gaseous TeCl(NCO), name: chloro(isocyanato)tellurium; ωB97M-V//ωB97X-D3(BJ) (remark: not checked against measurements); vertical ionization energy 8.79 eV; adiabatic ionization energy 8.66 eV; vertical electron affinity 0.86 eV; adiabatic electron affinity 2.66 eV; anion vertical detachment energy 3.96 eV
gaseous InH3(PH3), name: trihydrido(phosphine)indium; B2GP-PLYP-D3(BJ)//ωB97X-D3(BJ) (remark: not checked against measurements); vertical ionization energy 9.70 eV; adiabatic ionization energy (the cation is in loosely held pieces) 7.24 eV; adiabatic electron affinity (the anion is in loosely held pieces) 0.14 eV; anion vertical detachment energy (the anion is in loosely held pieces) 1.25 eV
gaseous Ti(NEtMe)2, name: bis(ethylmethylamido)titanium; PBE0-D3(BJ)//ωB97X-D3(BJ) (remark: not checked against measurements); vertical ionization energy 5.72 eV; adiabatic ionization energy (the cation is rearranged) 5.24 eV; vertical electron affinity 0.15 eV; adiabatic electron affinity 0.21 eV; anion vertical detachment energy 0.26 eV
gaseous COCl2, name: carbonyl chloride; B2GP-PLYP-D3(BJ)//ωB97X-D3(BJ); vertical ionization energy 11.94 eV; adiabatic ionization energy 11.51 eV
gaseous AlMe2(NiPr2), name: (diisopropylamido)dimethylaluminium; r2SCAN-D4//ωB97X-D3(BJ) (remark: this method's mean absolute error is over its lab check's limit); vertical ionization energy 7.58 eV
gaseous ZrCl4(CO), name: carbonyltetrachlorozirconium; PBE0-D3(BJ)//ωB97X-D3(BJ) (remark: not checked against measurements); vertical ionization energy 11.15 eV; adiabatic ionization energy 10.39 eV; vertical electron affinity 1.35 eV; adiabatic electron affinity 2.15 eV; anion vertical detachment energy 2.87 eV
gaseous PO2, name: phosphorus dioxide; PBE0-D3(BJ)//ωB97X-D3(BJ) (remark: not checked against measurements); vertical ionization energy 11.77 eV; adiabatic ionization energy 10.92 eV; vertical electron affinity 2.89 eV; adiabatic electron affinity 3.23 eV; anion vertical detachment energy 3.49 eV
gaseous IrS, name: iridium monosulfide; r2SCAN-D4//ωB97X-D3(BJ) (remark: not checked against measurements); vertical ionization energy 8.86 eV; adiabatic ionization energy 8.85 eV; vertical electron affinity 1.95 eV; adiabatic electron affinity 1.98 eV; anion vertical detachment energy 1.98 eV
gaseous Si(CF3)F2, name: difluoro(trifluoromethyl)silicon; r2SCAN-D4//ωB97X-D3(BJ) (remark: not checked against measurements); vertical ionization energy 10.05 eV; adiabatic ionization energy 8.96 eV; vertical electron affinity 1.63 eV; anion vertical detachment energy 3.09 eV
gaseous Al(MeCp), name: (methylcyclopentadienyl)aluminium; PBE0-D3(BJ)//ωB97X-D3(BJ) (remark: not checked against measurements); vertical ionization energy 7.70 eV; adiabatic ionization energy 7.33 eV
gaseous GeH(SiH3), name: hydrido(silyl)germanium; PBE0-D3(BJ)//ωB97X-D3(BJ); vertical ionization energy 8.70 eV
gaseous HfI, name: hafnium monoiodide; r2SCAN-D4//ωB97X-D3(BJ) (remark: not checked against measurements; includes a large, rough spin-orbit shift); vertical ionization energy 6.68 eV; adiabatic ionization energy 6.64 eV
gaseous Sb(iPr)Cl2, name: dichloro(isopropyl)antimony; PBE0-D3(BJ)//ωB97X-D3(BJ) (remark: not checked against measurements); vertical ionization energy 9.04 eV; adiabatic ionization energy 8.57 eV; adiabatic electron affinity 1.58 eV; anion vertical detachment energy 3.22 eV
gaseous AlMe(OMe)2, name: dimethoxo(methyl)aluminium; B2GP-PLYP-D3(BJ)//ωB97X-D3(BJ) (remark: not checked against measurements); vertical ionization energy 10.11 eV; adiabatic ionization energy 9.59 eV
gaseous PbCl, name: lead monochloride; B2GP-PLYP-D3(BJ)//ωB97X-D3(BJ) (remark: not checked against measurements); vertical ionization energy 7.46 eV; adiabatic ionization energy 7.39 eV; vertical electron affinity 1.03 eV; adiabatic electron affinity 1.19 eV; anion vertical detachment energy 1.26 eV
gaseous RuI(CO)2, name: dicarbonyliodoruthenium; PBE0-D3(BJ)//ωB97X-D3(BJ) (remark: not checked against measurements); vertical ionization energy 8.76 eV; adiabatic ionization energy 8.41 eV; adiabatic electron affinity 2.67 eV
gaseous TMDSO, name: 1,1,3,3-tetramethyldisiloxane; PBE0-D3(BJ)//ωB97X-D3(BJ); vertical ionization energy 9.67 eV; adiabatic ionization energy 9.22 eV
gaseous NbMe3, name: trimethylniobium; PBE0-D3(BJ)//ωB97X-D3(BJ) (remark: not checked against measurements); vertical ionization energy 6.93 eV; adiabatic ionization energy 6.36 eV; vertical electron affinity 0.47 eV; adiabatic electron affinity 0.72 eV; anion vertical detachment energy 0.96 eV
gaseous SiMeI2, name: diiodo(methyl)silicon; ωB97M-V//ωB97X-D3(BJ) (remark: not checked against measurements); vertical ionization energy 7.79 eV; adiabatic ionization energy 6.90 eV; vertical electron affinity 1.76 eV; adiabatic electron affinity 2.71 eV; anion vertical detachment energy 3.25 eV
gaseous Ru(dmbd)(CO)2, name: dicarbonyl(2,3-dimethylbutadiene)ruthenium; PBE0-D3(BJ)//ωB97X-D3(BJ) (remark: not checked against measurements); vertical ionization energy 7.84 eV; adiabatic ionization energy 6.87 eV; vertical electron affinity 0.92 eV; adiabatic electron affinity 1.23 eV; anion vertical detachment energy 1.51 eV
gaseous AuF, name: gold monofluoride; ωB97M-V//ωB97X-D3(BJ) (remark: not checked against measurements; includes a large, rough spin-orbit shift); vertical ionization energy 10.84 eV; adiabatic ionization energy 10.77 eV
gaseous MoBr2(CO)4, name: dibromotetracarbonylmolybdenum; r2SCAN-D4//ωB97X-D3(BJ) (remark: not checked against measurements); vertical ionization energy 8.09 eV; adiabatic ionization energy 8.07 eV; vertical electron affinity 2.50 eV; adiabatic electron affinity 3.38 eV; anion vertical detachment energy 3.82 eV
gaseous ScI2, name: scandium diiodide; PBE0-D3(BJ)//ωB97X-D3(BJ) (remark: not checked against measurements); vertical ionization energy 7.32 eV; adiabatic ionization energy 6.95 eV; adiabatic electron affinity 1.63 eV
gaseous AsH2Et, name: ethylarsine; CCSD(T)//ωB97X-D3(BJ); vertical ionization energy 9.44 eV; adiabatic ionization energy 8.83 eV
gaseous RuF2(CO)4, name: tetracarbonyldifluororuthenium; ωB97M-V//ωB97X-D3(BJ) (remark: not checked against measurements); vertical ionization energy 9.83 eV; adiabatic ionization energy 9.17 eV; vertical electron affinity 0.50 eV; adiabatic electron affinity (the anion is in loosely held pieces) 1.52 eV; anion vertical detachment energy (the anion is in loosely held pieces) 3.05 eV
gaseous Sb(NMe2), name: (dimethylamido)antimony; B2GP-PLYP-D3(BJ)//ωB97X-D3(BJ) (remark: not checked against measurements; a ground state's spin is unsure; spin-contaminated); vertical ionization energy 7.02 eV; adiabatic ionization energy 6.86 eV
gaseous AlHMe2, name: hydridodimethylaluminium (DMAH); r2SCAN-D4//ωB97X-D3(BJ) (remark: this method's mean absolute error is over its lab check's limit); vertical ionization energy 9.71 eV
gaseous RuFCl2, name: dichlorofluororuthenium; CCSD(T)//ωB97X-D3(BJ) (remark: not checked against measurements); vertical ionization energy 9.95 eV; vertical electron affinity 2.86 eV; adiabatic electron affinity 3.59 eV; anion vertical detachment energy 4.14 eV
gaseous TeH(NCO), name: hydrido(isocyanato)tellurium; CCSD(T)//ωB97X-D3(BJ) (remark: not checked against measurements); vertical ionization energy 8.86 eV; adiabatic ionization energy 8.76 eV; vertical electron affinity 0.44 eV; adiabatic electron affinity 1.60 eV; anion vertical detachment energy 2.85 eV
gaseous MoOS, name: oxosulfidomolybdenum; PBE0-D3(BJ)//ωB97X-D3(BJ) (remark: not checked against measurements); vertical ionization energy 8.54 eV; adiabatic ionization energy 8.38 eV; vertical electron affinity 2.09 eV; adiabatic electron affinity 2.37 eV; anion vertical detachment energy 2.62 eV
gaseous IrMe(CO)2, name: dicarbonyl(methyl)iridium; B2GP-PLYP-D3(BJ)//ωB97X-D3(BJ) (remark: not checked against measurements); vertical ionization energy 8.91 eV; adiabatic ionization energy 8.23 eV; vertical electron affinity 1.42 eV; adiabatic electron affinity 1.77 eV; anion vertical detachment energy 2.11 eV
gaseous SiCl3(acac), name: (acetylacetonato)trichlorosilane; PBE0-D3(BJ)//ωB97X-D3(BJ) (remark: not checked against measurements); vertical ionization energy 9.37 eV; adiabatic ionization energy (the cation is in loosely held pieces) 8.76 eV; vertical electron affinity 1.10 eV; adiabatic electron affinity 1.65 eV; anion vertical detachment energy 2.11 eV